Sr2YbAsCl3 (P4/mmm) was studied in r2SCAN+rVV10, where its electric field gradient Vzz at Sr equals -10.0 ×10²¹ V/m², its Sr-site field-gradient asymmetry parameter equals 0.21, its Sr NQCC (absolute value) equals 74.1 MHz, its frequency of the uppermost Sr NQR line equals 12.3 MHz, its electric field gradient Vzz at As equals 3.14 ×10²¹ V/m² and its As-site field-gradient asymmetry parameter equals 0.00.

Within r2SCAN+rVV10, tantalum disulphide (R-3m) is found to have an electric field gradient Vzz at Ta of -15.8 ×10²¹ V/m², a Ta-site field-gradient asymmetry parameter of 0.00, a Ta NQCC (absolute value) of 1207 MHz, a frequency of the uppermost Ta NQR line of 259 MHz, an electric field gradient Vzz at S of -1.05 ×10²¹ V/m² and a S-site field-gradient asymmetry parameter of 0.00.

La6AsO12 (R-3) was studied in DFT (r2SCAN), where its electric field gradient Vzz at La equals -20.1 ×10²¹ V/m², its La-site field-gradient asymmetry parameter equals 0.52, its La NQCC (absolute value) equals 100 MHz, its frequency of the uppermost La NQR line equals 20.8 MHz, its electric field gradient Vzz at As equals 1.50 ×10²¹ V/m² and its As-site field-gradient asymmetry parameter equals 0.00.

Within DFT (r2SCAN), NbCuZnAl (Pmmm) is found to have an electric field gradient Vzz at Nb of 1.14 ×10²¹ V/m², a Nb-site field-gradient asymmetry parameter of 0.46, a Nb NQCC (absolute value) of 8.85 MHz, a frequency of the uppermost Nb NQR line of 1.45 MHz, an electric field gradient Vzz at Cu of 4.80 ×10²¹ V/m² and a Cu-site field-gradient asymmetry parameter of 0.23.

Within r2SCAN+rVV10, BaLaBi2Se6 (P21/c) is found to have an electric field gradient Vzz at Ba of 5.45 ×10²¹ V/m², a Ba-site field-gradient asymmetry parameter of 0.52, a Ba NQCC (absolute value) of 31.1 MHz, a frequency of the uppermost Ba NQR line of 16.2 MHz, an electric field gradient Vzz at La of 4.39 ×10²¹ V/m² and a La-site field-gradient asymmetry parameter of 0.95.

Rb2Cu2CrS4 (P42/mcm) was studied in DFT (r2SCAN), where its electric field gradient Vzz at S equals -4.78 ×10²¹ V/m², its S-site field-gradient asymmetry parameter equals 0.20, its S NQCC (absolute value) equals 8.02 MHz and its frequency of the uppermost S NQR line equals 4.04 MHz.

Within DFT (r2SCAN), Na2AgTiF8 (Cmmm) is found to have an electric field gradient Vzz at Ti of 2.14 ×10²¹ V/m², a Ti-site field-gradient asymmetry parameter of 0.68, a Ti NQCC (absolute value) of 12.8 MHz and a frequency of the uppermost Ti NQR line of 2.60 MHz.

NaLuPd6O8 (Pm-3) was studied in DFT (r2SCAN), where its electric field gradient Vzz at Na equals 0.00 ×10²¹ V/m², its electric field gradient Vzz at Lu equals 0.00 ×10²¹ V/m², its electric field gradient Vzz at O equals -11.3 ×10²¹ V/m², its O-site field-gradient asymmetry parameter equals 0.00, its O NQCC (absolute value) equals 6.98 MHz and its frequency of the uppermost O NQR line equals 2.10 MHz.

Ta8VC4S8 (R-3m) was studied in DFT (r2SCAN), where its electric field gradient Vzz at V equals -0.75 ×10²¹ V/m², its V-site field-gradient asymmetry parameter equals 0.21, its V NQCC (absolute value) equals 0.937 MHz and its frequency of the uppermost V NQR line equals 0.200 MHz.

Within DFT (r2SCAN), Hf4C2S (R-3m) is found to have an electric field gradient Vzz at C of 0.17 ×10²¹ V/m², a C-site field-gradient asymmetry parameter of 0.00, an electric field gradient Vzz at S of 3.17 ×10²¹ V/m², a S-site field-gradient asymmetry parameter of 0.00, a S NQCC (absolute value) of 5.32 MHz and a frequency of the uppermost S NQR line of 2.66 MHz.

Within r2SCAN+rVV10, EuSnBr4 (R-3m) is found to have an electric field gradient Vzz at Eu of 3.90 ×10²¹ V/m², a Eu-site field-gradient asymmetry parameter of 0.00, a Eu NQCC (absolute value) of 85.1 MHz and a frequency of the uppermost Eu NQR line of 25.5 MHz.

Within DFT (r2SCAN), Ba3RhGa3 (C2/m) is found to have an electric field gradient Vzz at Rh of -6.26 ×10²¹ V/m² and a Rh-site field-gradient asymmetry parameter of 0.16.

Ba2Cd(BO3)2 (C2/m) was studied in DFT (r2SCAN), where its electric field gradient Vzz at B equals 2.63 ×10²¹ V/m², its B-site field-gradient asymmetry parameter equals 0.07, its B NQCC (absolute value) equals 2.58 MHz and its frequency of the uppermost B NQR line equals 1.29 MHz.

Within DFT (r2SCAN), ZrPd3In2 (P-3m1) is found to have an electric field gradient Vzz at Zr of 0.84 ×10²¹ V/m², a Zr-site field-gradient asymmetry parameter of 0.00, a Zr NQCC (absolute value) of 3.56 MHz and a frequency of the uppermost Zr NQR line of 1.07 MHz.

Within DFT (r2SCAN), Y2Ni2Te (P-6m2) is found to have an electric field gradient Vzz at Y of -5.35 ×10²¹ V/m², an Y-site field-gradient asymmetry parameter of 0.00, an electric field gradient Vzz at Te of 8.48 ×10²¹ V/m² and a Te-site field-gradient asymmetry parameter of 0.00.

HfZr2NiRu2Al3 (Amm2) was studied in DFT (r2SCAN), where its electric field gradient Vzz at Ru equals 10.0 ×10²¹ V/m², its Ru-site field-gradient asymmetry parameter equals 0.10, its Ru NQCC (absolute value) equals 111 MHz and its frequency of the uppermost Ru NQR line equals 33.3 MHz.

Within DFT (r2SCAN), YZnAl (P63/mmc) is found to have an electric field gradient Vzz at Y of -3.66 ×10²¹ V/m², an Y-site field-gradient asymmetry parameter of 0.00, an electric field gradient Vzz at Zn of 6.10 ×10²¹ V/m², a Zn-site field-gradient asymmetry parameter of 0.00, a Zn NQCC (absolute value) of 18.0 MHz and a frequency of the uppermost Zn NQR line of 5.40 MHz.

Ba3SrAs2N (Immm) was studied in r2SCAN+rVV10, where its electric field gradient Vzz at Sr equals -15.1 ×10²¹ V/m², its Sr-site field-gradient asymmetry parameter equals 0.16, its Sr NQCC (absolute value) equals 112 MHz, its frequency of the uppermost Sr NQR line equals 18.6 MHz, its electric field gradient Vzz at As equals -2.89 ×10²¹ V/m² and its As-site field-gradient asymmetry parameter equals 0.01.

Within DFT (r2SCAN), PrRuSi (P4/nmm) is found to have an electric field gradient Vzz at Ru of 5.23 ×10²¹ V/m², a Ru-site field-gradient asymmetry parameter of 0.00, a Ru NQCC (absolute value) of 58.2 MHz, a frequency of the uppermost Ru NQR line of 17.5 MHz, an electric field gradient Vzz at Si of 0.46 ×10²¹ V/m² and a Si-site field-gradient asymmetry parameter of 0.00.

Within DFT (r2SCAN), TaNbCrMn (P4mm) is found to have an electric field gradient Vzz at Ta of 0.86 ×10²¹ V/m², a Ta-site field-gradient asymmetry parameter of 0.00, a Ta NQCC (absolute value) of 65.9 MHz, a frequency of the uppermost Ta NQR line of 14.1 MHz, an electric field gradient Vzz at Nb of -0.32 ×10²¹ V/m² and a Nb-site field-gradient asymmetry parameter of 0.00.

Ca12Cu5In (Immm) was studied in DFT (r2SCAN), where its electric field gradient Vzz at In equals -5.16 ×10²¹ V/m², its In-site field-gradient asymmetry parameter equals 0.73, its In NQCC (absolute value) equals 96.3 MHz and its frequency of the uppermost In NQR line equals 15.3 MHz.

Within r2SCAN+rVV10, Ra2H2S (P-3m1) is found to have an electric field gradient Vzz at Ra of -2.78 ×10²¹ V/m², a Ra-site field-gradient asymmetry parameter of 0.00, an electric field gradient Vzz at H of 0.00 ×10²¹ V/m², an electric field gradient Vzz at S of 0.104 ×10²¹ V/m², a S-site field-gradient asymmetry parameter of 0.00 and a S NQCC (absolute value) of 0.175 MHz.

Na2AgSnBr5 (Cmc21) was studied in r2SCAN+rVV10, where its electric field gradient Vzz at Ag equals 7.25 ×10²¹ V/m², its Ag-site field-gradient asymmetry parameter equals 0.94, its electric field gradient Vzz at Sn equals -6.03 ×10²¹ V/m² and its Sn-site field-gradient asymmetry parameter equals 0.14.

Within DFT (r2SCAN), Ti3Rh2Zn3 (P-62m) is found to have an electric field gradient Vzz at Ti of 3.90 ×10²¹ V/m², a Ti-site field-gradient asymmetry parameter of 0.84, a Ti NQCC (absolute value) of 23.3 MHz, a frequency of the uppermost Ti NQR line of 4.61 MHz, an electric field gradient Vzz at Rh of 5.00 ×10²¹ V/m² and a Rh-site field-gradient asymmetry parameter of 0.00.

Within DFT (r2SCAN), LaRhCN (P4/nmm) is found to have an electric field gradient Vzz at C of -2.00 ×10²¹ V/m², a C-site field-gradient asymmetry parameter of 0.00, an electric field gradient Vzz at N of 1.15 ×10²¹ V/m², a N-site field-gradient asymmetry parameter of 0.00, a N NQCC (absolute value) of 0.566 MHz and a frequency of the uppermost N NQR line of 0.425 MHz.

Within DFT (r2SCAN), Mg4Pd2Cu (R-3m) is found to have an electric field gradient Vzz at Pd of 0.78 ×10²¹ V/m², a Pd-site field-gradient asymmetry parameter of 0.00, a Pd NQCC (absolute value) of 12.4 MHz, a frequency of the uppermost Pd NQR line of 3.71 MHz, an electric field gradient Vzz at Cu of 0.69 ×10²¹ V/m² and a Cu-site field-gradient asymmetry parameter of 0.00.

Within DFT (r2SCAN), Ba3InGe (Fmmm) is found to have an electric field gradient Vzz at In of -9.11 ×10²¹ V/m², an In-site field-gradient asymmetry parameter of 0.24, an In NQCC (absolute value) of 170 MHz, a frequency of the uppermost In NQR line of 28.2 MHz, an electric field gradient Vzz at Ge of 12.0 ×10²¹ V/m² and a Ge-site field-gradient asymmetry parameter of 0.09.

Within r2SCAN+rVV10, K3RuCl6 (P21/c) is found to have an electric field gradient Vzz at Ru of 18.0 ×10²¹ V/m², a Ru-site field-gradient asymmetry parameter of 0.24, a Ru NQCC (absolute value) of 201 MHz and a frequency of the uppermost Ru NQR line of 59.5 MHz.

Ag6HgF8 (R-3) was studied in DFT (r2SCAN), where its electric field gradient Vzz at Ag equals -9.15 ×10²¹ V/m² and its Ag-site field-gradient asymmetry parameter equals 0.59.

Within DFT (r2SCAN), Ca2YOsO6 (P21/c) is found to have an electric field gradient Vzz at Ca of -2.65 ×10²¹ V/m², a Ca-site field-gradient asymmetry parameter of 0.51, a Ca NQCC (absolute value) of 2.61 MHz, a frequency of the uppermost Ca NQR line of 0.545 MHz, an electric field gradient Vzz at Y of 2.58 ×10²¹ V/m² and an Y-site field-gradient asymmetry parameter of 0.88.

Na2NpN3 (C2/m) was studied in DFT (r2SCAN), where its electric field gradient Vzz at Np equals 50.2 ×10²¹ V/m² and its Np-site field-gradient asymmetry parameter equals 0.61.

LaNi8P2 (C2/m) was studied in DFT (r2SCAN), where its electric field gradient Vzz at La equals -5.59 ×10²¹ V/m², its La-site field-gradient asymmetry parameter equals 0.40, its La NQCC (absolute value) equals 27.8 MHz, its frequency of the uppermost La NQR line equals 5.87 MHz, its electric field gradient Vzz at P equals -1.80 ×10²¹ V/m² and its P-site field-gradient asymmetry parameter equals 0.22.